| compound | system | functional | remark | result |
|---|---|---|---|---|
| H-saturated Si(100)-(2×1) dimer surface, one H per dimer atom | reaction Si-H* + HfBr4 → Si-HfBr3* + HBr (ligand exchange on a hydrogen-ended surface), 1.18 nm² slab cell | transition-state theory on r2SCAN+rVV10 | not checked against measurements; the products lie above the transition state | lg(r/s⁻¹) per free surface site, gas → TS, 1 Torr, 100 °C -16.2; lg(r/s⁻¹) per free surface site, gas → TS, 1 Torr, 200 °C -12.5; lg(r/s⁻¹) per free surface site, gas → TS, 1 Torr, 300 °C -10.0; lg(r/s⁻¹) per free surface site, gas → TS, 1 Torr, 400 °C -8.3; base-10 logarithm of the rate constant (s⁻¹) at 100 °C, with the adsorbed state as the initial state -9.2; base-10 logarithm of the rate constant (s⁻¹) at 200 °C, with the adsorbed state as the initial state -4.4 |
| α-cristobalite SiO2(101) with 2.4 OSiMe3 and 2.4 OH per nm² | etch step (*O)Si(CH3)3 + H2O(g) → *OH + Si(CH3)3(OH)(g) (H2O breaking the last Si-O back bond), 1.63 nm² cell | transition-state theory on RPBE//r2SCAN+rVV10 | r2SCAN+rVV10 missed its lab check on barriers; a higher saddle may lie on the way | log10 of the pseudo-first-order rate constant in s⁻¹ per free site, from the gas at 1 Torr and 250 °C -12.6; log10 of the pseudo-first-order rate constant in s⁻¹ per free site, from the gas at 1 Torr and 600 °C -6.9; base-10 logarithm of the forward rate constant in s⁻¹ at 25 °C, with the adsorbed state as the initial state -17.1; base-10 logarithm of the forward rate constant in s⁻¹ at 250 °C, with the adsorbed state as the initial state -4.6; base-10 logarithm of the forward rate constant in s⁻¹ at 600 °C, with the adsorbed state as the initial state 2.0 |